DFT results

V2Ni3 (space group Immm, no. 71) | DFT-r2SCAN | crystal density: 8.15 g/cm^3 | energy relative to the most stable decomposition products: 26 meV per atom | cohesive energy (E_coh): 4.85 eV per atom | DOS at the Fermi level: 0.83 per eV per atom
ScF3 (space group P6_3/mmc, no. 194) | r2SCAN+rVV10 | binding energy E_b between chains: 53 meV/Å
Cs4CoO2F3 (space group P4/nmm, no. 129) | DFT-r2SCAN | total magnetic moment per atom: 0.00 μ_B/atom
Os9Cu (space group P-3m1, no. 164) | DFT-PBE | heat of formation: 0.04 eV per atom
UAsN (space group P4/nmm, no. 129) | DFT-r2SCAN | cell volume per atom: 16.5 Å3/atom
NaZnP (space group P4/nmm) | DFT-r2SCAN | total magnetic moment per atom: 0.00 μ_B/atom
CaFe2S4 (space group C2/c, no. 15), transition: Néel | r2SCAN linear response, Monte Carlo | AFM transition temperature T_N from linear-response J_ij: 581 K
Sr2CoRuO6 (space group P1, no. 1) | DFT-r2SCAN | theoretical minimum direct energy gap: 0.57 eV